Computed values

## Sb3Se2 in No. 166, 121Sb Mössbauer parameters
r2SCAN+rVV10 results
average isomer shift relative to InSb: -4.19 mm/s

## Ba2Pd4BiSb3 in No. 115, 121Sb Mössbauer parameters
r2SCAN+rVV10 results
average isomer shift relative to InSb: 0.62 mm/s

## Ba7Ga4Sb9 in No. 59, 121Sb Mössbauer parameters
r2SCAN+rVV10 results
average isomer shift relative to InSb: 0.34 mm/s

## La5Sb4Te in No. 71, 121Sb Mössbauer parameters
r2SCAN+rVV10 results
average isomer shift relative to InSb: 1.10 mm/s

## Ni5Sb2 in C2/m, 121Sb Mössbauer spectrum
r2SCAN results
average isomer shift relative to InSb: 2.80 mm/s

## Ca2Cu6Sb5 in No. 139, 121Sb Mössbauer parameters
r2SCAN results
average isomer shift relative to InSb: 1.19 mm/s

## BaCuAgSb2 in No. 129, 121Sb Mössbauer parameters
r2SCAN+rVV10 results
average isomer shift relative to InSb: 0.04 mm/s

## LaY2Sb3 in Immm, 121Sb Mössbauer spectrum
r2SCAN+rVV10 results
average isomer shift relative to InSb: 1.31 mm/s

## Ba8Sb5S in No. 82, 121Sb Mössbauer parameters
r2SCAN+rVV10 results
average isomer shift relative to InSb: 0.93 mm/s

## Sr3Ir2Sb3 in No. 63, 121Sb Mössbauer parameters
r2SCAN+rVV10 results
average isomer shift relative to InSb: 1.21 mm/s

## Ag4Sb3Te8 in C2/m, 121Sb Mössbauer spectrum
r2SCAN+rVV10 results
average isomer shift relative to InSb: -4.60 mm/s

## YCuSb2 in P4/nmm, 121Sb Mössbauer spectrum
r2SCAN results
average isomer shift relative to InSb: 0.20 mm/s

## HfZr2Ni4Sb4 in No. 121, 121Sb Mössbauer parameters
r2SCAN results
average isomer shift relative to InSb: 2.21 mm/s

## RbK3Sb2O5 in Cm, 121Sb Mössbauer spectrum
r2SCAN results
average isomer shift relative to InSb: 0.52 mm/s

## MgMn2Sb4O12 in No. 1, 121Sb Mössbauer parameters
r2SCAN results
average isomer shift relative to InSb: 3.62 mm/s

## Ba2SrPd4Sb3 in P-4m2, 121Sb Mössbauer spectrum
r2SCAN+rVV10 results
average isomer shift relative to InSb: 1.33 mm/s

## Sr4Zn3Sb8 in I-42m, 121Sb Mössbauer spectrum
r2SCAN+rVV10 results
average isomer shift relative to InSb: -0.42 mm/s

## Na3Sb3O6(AsO4)2 in No. 14, 121Sb Mössbauer parameters
r2SCAN results
average isomer shift relative to InSb: 8.67 mm/s

## FeSb2Se4 in No. 12, 121Sb Mössbauer parameters
r2SCAN+rVV10 results
average isomer shift relative to InSb: -6.28 mm/s

## AuSb2As in No. 8, 121Sb Mössbauer parameters
r2SCAN results
average isomer shift relative to InSb: -2.54 mm/s

## La2RhPd3Sb4 in P-4m2, 121Sb Mössbauer spectrum
r2SCAN results
average isomer shift relative to InSb: 0.73 mm/s

## La2Rh4InSb3 in No. 115, 121Sb Mössbauer parameters
r2SCAN results
average isomer shift relative to InSb: 2.08 mm/s

## ThSb2 in P4/nmm, 121Sb Mössbauer spectrum
r2SCAN+rVV10 results
average isomer shift relative to InSb: -0.12 mm/s

## Ba8Sb4H2O in I4/mmm, 121Sb Mössbauer spectrum
r2SCAN+rVV10 results
average isomer shift relative to InSb: 1.27 mm/s